Calculated properties

Hg3S2Se in Cm by PBEsol => calculated band gap E_g 0.00 eV
(10-10)-oriented hcp elemental cadmium surface, 7.6 Å slab by r2SCAN+rVV10 => work function Φ 4.24 eV [expt.: Cd (A3, P63/mmc): work function = 4.1 eV]
trigonal Ba3ZrSn2O9 in P-3m1, neutral V_Sn, 45-atom simulation cell, with respect to the elemental phases by AM05 (remark: doubtful: it includes the strain energy of another functional's geometry) => defect formation enthalpy ΔH_f 10.80 eV
trigonal ordered In0.5Ga0.5Se0.5Te0.5 in P3m1, ultrathin sheet, 4-layer stack by HSE06@PBE (remark: doubtful) => VBM depth below vacuum 5.02 eV
monoclinic ordered Ta0.5Nb0.5As0.25P0.75 in C2 by PBE => mean density of states in a window of roughly ±0.4 eV centred on E_F 0.216 states/eV per atom
orthorhombic Rb2S3 (dirubidium trisulfide) in Cmc21, (100) surface, 3.8 Å slab by HSE06@PBE => calculated band gap E_g 2.51 eV
orthorhombic palladium monosilicide, neutral V_Si, Si-rich limit, 32-atom supercell by MACE-MPA-0 (machine-learned potential) => defect formation enthalpy ΔH_f 0.94 eV
C15 HfCo2, neutral V_Co, 24 atoms/cell by PBE => average outward relaxation of the first-neighbor shell around the defect -0.034 Å, maximum change in position of a host atom 0.034 Å
InAs (indium monoarsenide), Al_In, substitution level 1/16 by PBE => calculated energy of the lowest unoccupied state relative to the highest occupied state 0.000 eV
(101)-oriented tetragonal ZnIn2 surface in I4/mcm, 8.4 Å slab by PBE => work function Φ 3.98 eV
tetragonal monostrontium ruthenate in I4/mcm, N_O (6-fold site), dopant: N, 4.17% by PBEsol => mean density of states in a window of roughly ±0.4 eV centred on E_F 0.550 states/eV per atom, electron spin polarization in an energy window around E_F -17.33 %, total magnetization of the cell 10.29 μ_B, maximum local spin moment 1.199 μ_B
rhombohedral GeSb2S2Te2 in R3m by LDA (remark: doubtful: the gap is so narrow that the bands may be inverted) => direction-averaged hole mass m_h (harmonic mean) 0.349 m0
HfO2 (hafnium(IV) oxide), (001) thin film, thickness ≈ 8 Å by RPBE => VBM depth below vacuum 5.05 eV
orthorhombic Au2In2SnSb in Pmm2, Pb_In (site 1 of 4), substitution level 1/8 by PBEsol => mean density of states in a window of roughly ±0.4 eV centred on E_F 0.413 states/eV per atom
ZrTa4C5 in R-3m, Hf substituting for Zr, 1 in 4 by PET-OMAD-S (machine-learned potential) => substitution energy -0.09 eV
trigonal BaHfS3 (barium hafnium sulfide) in P3m1, (11-20) surface, 8.9 Å slab by PBE => VBM depth below vacuum 4.27 eV
Ni (nickel), (001) surface, 3.5 Å slab by EAM (force field) => γ_surf 1.91 J/m^2 [expt.: Ni (Fm-3m): mean surface energy = 2.28 J/m² (solid-vapor surface)]
trigonal Rb2ZnNiCl6 in P-3 by BLYP => maximum local spin moment 1.437 μ_B
Mo3Te4Se2, ultrathin sheet by PET-OMAD-S (machine-learned potential) (remark: doubtful: the cell and its end members may not have kept one structure) => mixing enthalpy ΔH_mix with respect to MoTe2 and MoSe2 in the same 2D structure 2.308 meV/atom
NiAsSe in P213, (001) surface, 5.9 Å film by r2SCAN => work function Φ 4.96 eV
rhombohedral SbAs (antimony arsenide) in R3m, neutral V_As, As-rich limit, 32-atom supercell by r2SCAN => defect formation enthalpy ΔH_f 1.50 eV
hexagonal La2O3 in P-3m1 by RPBE+D3 (remark: doubtful: it includes the strain energy of another functional's geometry) => E_f -3.36 eV atom⁻¹ [expt.: formation enthalpy = -428.6 kcal/mol (hexagonal, 298 K)]
PbO in Pmn21, sheet, 1 layer by rev-vdW-DF2 => cleavage energy 0.28 J/m^2
cubic YB6 (yttrium hexaboride) in Pm-3m, neutral V_B, 28 atoms/cell by LDA => mean density of states in a window of roughly ±0.4 eV centred on E_F 0.154 states/eV per atom